First-principles data

When monoclinic FeGe2LaO7 in P21/c, monoclinic is calculated with r2SCAN+U, the C44 is 54.5 GPa, the C55 is 53.0 GPa, the C66 is 51.2 GPa, the C15 is 11.0 GPa, the C25 is -2.1 GPa and the C35 is -27.0 GPa.
We ran r²SCAN on orthorhombic CrSn3V12 in Pmmm, orthorhombic and found that its C11 is 263 GPa, its C12 is 59.9 GPa, its C13 is 74.3 GPa, its C22 is 224 GPa, its C23 is 71.6 GPa and its C33 is 260 GPa.
When ZnCr4Se8 in F-43m is calculated with r²SCAN, the C11 is 87.3 GPa, the C12 is 42.2 GPa and the C44 is 33.4 GPa.
We ran r²SCAN on Ta2NbGe6 in C222 and found that its C11 is 295 GPa, its C12 is 73.2 GPa, its C13 is 78.1 GPa, its C22 is 298 GPa, its C23 is 78.3 GPa and its C33 is 412 GPa.
When triclinic BaO20Ti11 in P-1, triclinic is calculated with r2SCAN+U, the C45 is -1.5 GPa, the C46 is 2.7 GPa and the C56 is 2.6 GPa.
When orthorhombic CaO5V2 in Cmcm, orthorhombic is calculated with r2SCAN+U (remark: elastically unstable), the C44 is 48.5 GPa, the C55 is 66.7 GPa and the C66 is -12.7 GPa.
When K2Mn(SO4)F3 in P21/c is calculated with r2SCAN+U, the C44 is 11.7 GPa, the C55 is 10.3 GPa, the C66 is 12.6 GPa, the C15 is -2.4 GPa, the C25 is 2.1 GPa and the C35 is 2.4 GPa.
We ran r²SCAN on orthorhombic NbPd2Pt in Pmmn, orthorhombic and found that its C44 is 82.0 GPa, its C55 is 76.6 GPa and its C66 is 37.2 GPa.
When C12H12BiI3N2 in P-1 is calculated with r2SCAN+rVV10, the C44 is 2.1 GPa, the C55 is 3.1 GPa, the C66 is 22.2 GPa, the C14 is 1.8 GPa, the C15 is -0.3 GPa and the C16 is 20.0 GPa.
When Ba4Pt3O9 in P1 is calculated with r²SCAN, the C45 is 0.2 GPa, the C46 is -2.8 GPa and the C56 is 0.5 GPa.
When monoclinic C12H10Na2O6P2 in C2/c, monoclinic is calculated with r2SCAN+rVV10, the C44 is 7.4 GPa, the C55 is 32.7 GPa, the C66 is 7.3 GPa, the C15 is 40.3 GPa, the C25 is 8.7 GPa and the C35 is 18.7 GPa.
We ran r²SCAN on arsenopyrite-type rhodium diantimonide and found that its C46 is -24.4 GPa.
We ran r²SCAN on monoclinic Co2Pt4Rh3 in C2/m, monoclinic and found that its C46 is 15.9 GPa.
We ran r²SCAN on cubic Ag2Ge3Li3 in Pn-3m, cubic and found that its C11 is 86.6 GPa, its C12 is 54.1 GPa and its C44 is 36.2 GPa.
We ran r²SCAN on rhombohedral B2BiO6Y in R-3, rhombohedral and found that its C15 is -1.8 GPa.
When monoclinic Ag2S2Se2SiSr in C2, monoclinic is calculated with r²SCAN, the C11 is 72.8 GPa, the C12 is 31.2 GPa, the C13 is 38.5 GPa, the C22 is 56.3 GPa, the C23 is 34.6 GPa and the C33 is 79.5 GPa.
When monoclinic F7KSb2 in P21/c, monoclinic is calculated with r2SCAN+rVV10, the C11 is 32.1 GPa, the C12 is 22.7 GPa, the C13 is 20.6 GPa, the C22 is 71.8 GPa, the C23 is 18.3 GPa and the C33 is 35.2 GPa.
We ran r²SCAN on orthorhombic Ag3LiO2 in Ibam, orthorhombic and found that its C11 is 106 GPa, its C12 is 68.4 GPa, its C13 is 48.3 GPa, its C22 is 104 GPa, its C23 is 60.9 GPa and its C33 is 158 GPa.
We ran r²SCAN on orthorhombic Cu2Ga5Sr in Immm, orthorhombic and found that its C44 is 40.6 GPa, its C55 is 31.0 GPa and its C66 is 52.4 GPa.
When hexagonal Ga2Hf6Ni in P-62m, hexagonal is calculated with r²SCAN, the C11 is 220 GPa, the C12 is 84.9 GPa, the C13 is 85.1 GPa, the C33 is 209 GPa and the C44 is 84.2 GPa.
When rhombohedral MgRh4SnZn2 in R-3m, rhombohedral is calculated with r²SCAN, the C11 is 294 GPa, the C12 is 121 GPa, the C13 is 107 GPa, the C33 is 303 GPa, the C44 is 73.9 GPa and the C14 is -15.1 GPa.
We ran r²SCAN on tetragonal BaCuGe2Mg in I-4m2, tetragonal and found that its C11 is 108 GPa, its C12 is 36.0 GPa, its C13 is 36.7 GPa, its C33 is 94.1 GPa, its C44 is 51.6 GPa and its C66 is 38.5 GPa.
When orthorhombic LaNiRu in Imma, orthorhombic is calculated with r²SCAN, the C11 is 202 GPa, the C12 is 115 GPa, the C13 is 123 GPa, the C22 is 143 GPa, the C23 is 102 GPa and the C33 is 154 GPa.
We ran r²SCAN on orthorhombic Ag5Ca6Pd in Cmmm, orthorhombic and found that its C44 is 20.7 GPa, its C55 is 20.3 GPa and its C66 is 13.5 GPa.